First-principles data

Formula	Space group	Method	Result	expt.
PdIn2O4	P21/c	r2SCAN+rVV10	formation energy -1.47 eV per atom	-
Y3HfSn8	P-1	r²SCAN	volume 25.3 Å³ per atom	-
Bi1 La1 Sr1 Te1	F4̄3m, no. 216	r2SCAN+rVV10	bulk modulus 42 GPa	-
AgSbTe₂ (silver antimony telluride)	R3m, no. 160	r2SCAN+rVV10	density 6.40 g/cm³; energy above competing phases 66 meV/atom; cohesive energy 2.79 eV/atom	AgSbTe2 (Fm-3m): density 7.12 g/cm³ (X-ray density)